Simulation summary

crystal  method  μ [D]  energy of the highest-lying occupied molecular orbital [eV]  calculated frontier orbital energy gap [eV]  zero-point vibrational energy [kJ mol⁻¹]  S°(298 K) [J/(mol K)]  harmonic frequency of the strongest IR band [cm-1]
gaseous ZrCl4(NMe3)  PBE0-D3(BJ)  5.82  -8.65  6.41  338.5  481  397
gaseous PCl2  PBE0-D3(BJ)  0.57  -6.64  3.46  7.6  287  524